{"compound": "zinc-blende GaP", "space_group": "F-43m", "system": "vacancy of Ga next to interstitial H, charge -2, C3v symmetry", "method": "PBEsol at r2SCAN's lattice", "defect bond length d_H-P from a single-k-point calculation in the 64-site supercell [Å]": 1.443}
{"compound": "ZB InP", "system": "B–H complex (B_In–Hᵢ), charge +1, C3v symmetry", "method": "RPBE at r2SCAN's lattice", "defect bond length d_H-P from a single-k-point calculation in the 64-site supercell [Å]": 1.426, "mean bond length d_B–P from the defect B to its 3 nearest P atoms (64-atom host supercell, 1×1×1 k-mesh) [Å]": 1.966}